DFT results

Compound & System & Method & Remark & Result \\
\hline
the reaction Ti(cyclo[CCHCHCHCH])(N(CH3)2)3* → Ti(N(CH3)2)3* + cyclo[CCHCHCHCH]* on Al-terminated γ-TiAl(110) & - & harmonic transition-state theory on r2SCAN+rVV10//rev-vdW-DF2 & the same calculation in rev-vdW-DF2 missed its lab check on barriers; the energy of spin polarization is rev-vdW-DF2's; a lower path, on which other bonds change too, may exist; the barrier may be too low, as DFT didn't follow the whole path; the slab's lower magnetic state isn't used & log10 of the forward rate coefficient in s⁻¹ at 200 °C 5.8; log10 of the forward rate coefficient in s⁻¹ at 300 °C 6.9; log10 of the forward rate coefficient in s⁻¹ at 400 °C 7.7; log10 of the site-normalized backward rate constant in s⁻¹ at unit coverages, 300 °C 1.2 \\
the reaction CH3NH* → CH3* + NH* on Al/Rh-terminated RhAl(110) & - & harmonic transition-state theory on RPBE//rev-vdW-DF2 & - & log10 of the forward rate coefficient in s⁻¹ at 200 °C -5.0; log10 of the forward rate coefficient in s⁻¹ at 300 °C -1.8; log10 of the forward rate coefficient in s⁻¹ at 400 °C 0.4; log10 of the site-normalized backward rate constant in s⁻¹ at unit coverages, 300 °C -2.9 \\
cleavage of iodine from surface-bound AlH$_2$I, with AlH$_2$ and I both staying adsorbed, on θ-CuAl$_2$(001) terminated by aluminum & - & harmonic transition-state theory on r2SCAN+rVV10//rev-vdW-DF2 & the same calculation in rev-vdW-DF2 missed its lab check on barriers & log10 of the forward rate coefficient in s⁻¹ at 200 °C 10.7; log10 of the forward rate coefficient in s⁻¹ at 300 °C 11.0; log10 of the forward rate coefficient in s⁻¹ at 400 °C 11.3; log10 of the site-normalized backward rate constant in s⁻¹ at unit coverages, 300 °C 9.8; log₁₀ of the surface reaction probability per collision from the gas phase at 300 °C 0.0 \\
the reaction MoCl5* + Si* → MoCl4* + SiCl* on Si-terminated hexagonal MoSi2(10-11) & - & harmonic transition-state theory on RPBE//rev-vdW-DF2 & the surface itself rearranges & log10 k$_{fwd}$ (s⁻¹ per site, unit coverages) at 200 °C 2.1; log10 k$_{fwd}$ (s⁻¹ per site, unit coverages) at 300 °C 4.0; log10 k$_{fwd}$ (s⁻¹ per site, unit coverages) at 400 °C 5.4; log10 of the site-normalized backward rate constant in s⁻¹ at unit coverages, 300 °C -3.1 \\
the reaction cyclo[CCCCHCH(O)CH]* → cyclo[CCCCCH(O)CH]* + H* on Mo(110) & - & harmonic transition-state theory on r2SCAN+rVV10//rev-vdW-DF2 & the same calculation in rev-vdW-DF2 missed its lab check on barriers & log10 of the forward rate coefficient in s⁻¹ at 200 °C 6.2; log10 of the forward rate coefficient in s⁻¹ at 300 °C 7.4; log10 of the forward rate coefficient in s⁻¹ at 400 °C 8.2; log10 of the site-normalized backward rate constant in s⁻¹ at unit coverages, 300 °C 4.0 \\
reaction SiHBr2* → SiBr2* + H* on Si-terminated ZrSi2(021) (axes c < a < b) & - & harmonic transition-state theory on r2SCAN+rVV10//rev-vdW-DF2 & the same calculation in rev-vdW-DF2 missed its lab check on barriers & log10 of the forward rate coefficient in s⁻¹ at 200 °C 9.6; log10 of the forward rate coefficient in s⁻¹ at 300 °C 10.3; log10 of the forward rate coefficient in s⁻¹ at 400 °C 10.7; log10 of the site-normalized backward rate constant in s⁻¹ at unit coverages, 300 °C 5.4 \\
BCl$_3$* → BCl$_2$* + Cl* on Co(0001) & - & harmonic transition-state theory on r2SCAN+rVV10//rev-vdW-DF2 & the same calculation in rev-vdW-DF2 missed its lab check on barriers & log10 of the forward rate coefficient in s⁻¹ at 200 °C 12.3; log10 of the forward rate coefficient in s⁻¹ at 300 °C 12.4; log10 of the forward rate coefficient in s⁻¹ at 400 °C 12.4; log10 of the site-normalized backward rate constant in s⁻¹ at unit coverages, 300 °C 6.7; log₁₀ of the surface reaction probability per collision from the gas phase at 300 °C 0.0 \\
reaction Rh(acac)(CO)2* → Rh(acac)(CO)* + CO* on Rh(111) precovered with 3.8 NH per nm² & 1.57 nm² cell, acac: acetylacetonate & harmonic transition-state theory on optB88-vdW//rev-vdW-DF2 & the same calculation in rev-vdW-DF2 missed its lab check on clean surfaces' barriers; may be too fast, as any rise to the separated fragments isn't counted & log10 of the forward rate coefficient in s⁻¹ at 200 °C 9.0; log10 of the forward rate coefficient in s⁻¹ at 300 °C 9.7; log10 of the forward rate coefficient in s⁻¹ at 400 °C 10.2; log10(reaction probability per collision from the gas) at 300 °C, site blocking by the layer ignored 0.0 \\
the reaction NHN* → N2* + H* on Ir(111) & - & harmonic transition-state theory on RPBE//rev-vdW-DF2 & the saddle is mainly another motion than the bond's breaking & log10 of the forward rate coefficient in s⁻¹ at 200 °C 8.8; log10 of the forward rate coefficient in s⁻¹ at 300 °C 9.7; log10 of the forward rate coefficient in s⁻¹ at 400 °C 10.3; log10 of the site-normalized backward rate constant in s⁻¹ at unit coverages, 300 °C -2.8 \\
decomposition of surface-bound CO$_2$ to surface-bound CO and O on Ru(0001) already carrying 9.8 O adatoms per nm² & 1.02 nm² cell & harmonic transition-state theory on optB88-vdW//rev-vdW-DF2 & the same calculation in rev-vdW-DF2 missed its lab check on clean surfaces' barriers & log10 of the forward rate coefficient in s⁻¹ at 200 °C 2.0; log10 of the forward rate coefficient in s⁻¹ at 300 °C 3.5; log10 of the forward rate coefficient in s⁻¹ at 400 °C 4.6; log10 of the site-normalized backward rate constant in s⁻¹ at unit coverages, 300 °C 1.6; log10(reaction probability per collision from the gas) at 300 °C, site blocking by the layer ignored -8.3 \\
reaction Ti(CH3)Cp2* → TiCp2* + CH3* on Al-terminated Al3Ti(110) & - & harmonic transition-state theory on RPBE//rev-vdW-DF2 & only an estimate, as no saddle converged & log10 of the forward rate coefficient in s⁻¹ at 200 °C 12.4; log10 of the forward rate coefficient in s⁻¹ at 300 °C 12.5; log10 of the forward rate coefficient in s⁻¹ at 400 °C 12.5 \\
the reaction ScCpCl* → Sc(Cp)* + Cl* on Al/Sc-terminated Al3Sc(111) & - & harmonic transition-state theory on RPBE//rev-vdW-DF2 & the saddle has no imaginary mode on a rigid slab & log10 of the forward rate coefficient in s⁻¹ at 200 °C 3.9; log10 of the forward rate coefficient in s⁻¹ at 300 °C 5.4; log10 of the forward rate coefficient in s⁻¹ at 400 °C 6.5; log10 of the site-normalized backward rate constant in s⁻¹ at unit coverages, 300 °C 12.0 \\
Ti(NH$_2$)Cl* dissociation to Ti(NH)Cl* + H* on the TiN(100) surface exposing both N and Ti & - & harmonic transition-state theory on optB88-vdW//rev-vdW-DF2 & the same calculation in rev-vdW-DF2 missed its lab check on barriers; the barrier may be too low, as DFT didn't follow the whole path & log10 of the forward rate coefficient in s⁻¹ at 200 °C 5.4; log10 of the forward rate coefficient in s⁻¹ at 300 °C 6.7; log10 of the forward rate coefficient in s⁻¹ at 400 °C 7.6; log10 of the site-normalized backward rate constant in s⁻¹ at unit coverages, 300 °C 10.2 \\
the reaction CH3N(CH)CH2CH2N(CH3)CH3* → CH3N(CH)CH2CH2N(CH2)CH3* + H* on Al/Co-terminated CoAl(110) & - & harmonic transition-state theory on RPBE//rev-vdW-DF2 & - & log10 of the forward rate coefficient in s⁻¹ at 200 °C -1.1; log10 of the forward rate coefficient in s⁻¹ at 300 °C 1.1; log10 of the forward rate coefficient in s⁻¹ at 400 °C 2.7; log10 of the site-normalized backward rate constant in s⁻¹ at unit coverages, 300 °C 5.5 \\
CH3CNC(CH3)NC(CH2)CH2(ads) → CH2C(CH2)NC(CH3)NCCH2(ads) + H(ads) on Ni-terminated δ-Ni2Si(100) (axes b < a < c) & - & harmonic transition-state theory on rev-vdW-DF2 & this method missed its lab check on barriers & log10 of the forward rate coefficient in s⁻¹ at 200 °C 6.2; log10 of the forward rate coefficient in s⁻¹ at 300 °C 7.2; log10 of the forward rate coefficient in s⁻¹ at 400 °C 7.9; log10 of the site-normalized backward rate constant in s⁻¹ at unit coverages, 300 °C 7.7 \\
CH$_3$C(CH$_2$)N* → CH$_3$C(CH)N* + H* on Ni(111) & - & harmonic transition-state theory on optB88-vdW//rev-vdW-DF2 & the same calculation in rev-vdW-DF2 missed its lab check on barriers & log10 of the forward rate coefficient in s⁻¹ at 200 °C 7.7; log10 of the forward rate coefficient in s⁻¹ at 300 °C 8.7; log10 of the forward rate coefficient in s⁻¹ at 400 °C 9.4; log10 of the site-normalized backward rate constant in s⁻¹ at unit coverages, 300 °C 8.2 \\
the reaction C2H5* → C2H4* + H* on Co/Si-terminated CoSi(100) precovered with 15.4 Si per nm² & 1.17 nm² cell & harmonic transition-state theory on RPBE//rev-vdW-DF2 & the surface itself rearranges; the layer rearranges into a higher form than its reference, and a lower one may exist & log10 of the forward rate coefficient in s⁻¹ at 200 °C -4.3; log10 of the forward rate coefficient in s⁻¹ at 300 °C -1.3; log10 of the forward rate coefficient in s⁻¹ at 400 °C 0.8; log10 of the site-normalized backward rate constant in s⁻¹ at unit coverages, 300 °C -0.8 \\
dissociation step SiI$_3$N(CH$_3$)$_2$(a) → N(CH$_3$)$_2$(a) + SiI$_3$(a) on the Si-terminated C49-TiSi$_2$(021) slab (bulk cell with a < c < b) & - & harmonic transition-state theory on rev-vdW-DF2 & this method missed its lab check on barriers; only an estimate, as no saddle converged & log10 of the forward rate coefficient in s⁻¹ at 200 °C -0.9; log10 of the forward rate coefficient in s⁻¹ at 300 °C 1.5; log10 of the forward rate coefficient in s⁻¹ at 400 °C 3.2; log₁₀ of the surface reaction probability per collision from the gas phase at 300 °C -9.6 \\
the reaction SiCH3* → CH3* + Si* on Si-terminated Mo3Si(110) & - & harmonic transition-state theory on rev-vdW-DF2 & this method missed its lab check on barriers & log10 of the forward rate coefficient in s⁻¹ at 200 °C 1.6; log10 of the forward rate coefficient in s⁻¹ at 300 °C 3.5; log10 of the forward rate coefficient in s⁻¹ at 400 °C 4.8; log10 of the site-normalized backward rate constant in s⁻¹ at unit coverages, 300 °C 4.2 \\
the reaction WHCl5* + H* → WCl5* + H2* on W(110) & - & harmonic transition-state theory on RPBE//rev-vdW-DF2 & a pose with a barely broken bond is lower; only an estimate, as no saddle converged & log10 k$_{fwd}$ (s⁻¹ per site, unit coverages) at 200 °C -5.5; log10 k$_{fwd}$ (s⁻¹ per site, unit coverages) at 300 °C -2.4; log10 k$_{fwd}$ (s⁻¹ per site, unit coverages) at 400 °C -0.2 \\
the reaction N2O* → NO* + N* on Cu(111) & - & harmonic transition-state theory on RPBE//rev-vdW-DF2 & - & log10 of the forward rate coefficient in s⁻¹ at 200 °C -9.3; log10 of the forward rate coefficient in s⁻¹ at 300 °C -5.8; log10 of the forward rate coefficient in s⁻¹ at 400 °C -3.4; log10 of the site-normalized backward rate constant in s⁻¹ at unit coverages, 300 °C 9.3; log₁₀ of the surface reaction probability per collision from the gas phase at 300 °C -20.9 \\
elementary step Ta(CH$_3$)$_3$Cl$_2$(ads) + H(ads) → Ta(CH$_3$)$_3$Cl(ads) + HCl(ads) on the Si-terminated (10-12) surface of TaSi$_2$ & - & harmonic transition-state theory on RPBE//rev-vdW-DF2 & - & log10 k$_{fwd}$ (s⁻¹ per site, unit coverages) at 200 °C 1.6; log10 k$_{fwd}$ (s⁻¹ per site, unit coverages) at 300 °C 3.7; log10 k$_{fwd}$ (s⁻¹ per site, unit coverages) at 400 °C 5.2; log10 of the site-normalized backward rate constant in s⁻¹ at unit coverages, 300 °C 4.3 \\
SiClOC(CH$_3$)(CHC(CH$_3$)(O))* → acac* + SiCl* on the Si-terminated PtSi(011) surface (b < a < c) & acac: acetylacetonate & harmonic transition-state theory on optB88-vdW//rev-vdW-DF2 & the same calculation in rev-vdW-DF2 missed its lab check on barriers; the barrier may be too low, as DFT didn't follow the whole path & log10 of the forward rate coefficient in s⁻¹ at 200 °C -2.7; log10 of the forward rate coefficient in s⁻¹ at 300 °C 0.4; log10 of the forward rate coefficient in s⁻¹ at 400 °C 2.6; log10 of the site-normalized backward rate constant in s⁻¹ at unit coverages, 300 °C 4.6 \\
CH$_2$CCHCCH$_2$* dissociation to CH$_2$CCHCCH* + H* on the NiAl(110) surface exposing both Al and Ni & - & harmonic transition-state theory on rev-vdW-DF2 & this method missed its lab check on barriers & log10 of the forward rate coefficient in s⁻¹ at 200 °C 3.1; log10 of the forward rate coefficient in s⁻¹ at 300 °C 4.9; log10 of the forward rate coefficient in s⁻¹ at 400 °C 6.1; log10 of the site-normalized backward rate constant in s⁻¹ at unit coverages, 300 °C 6.1 \\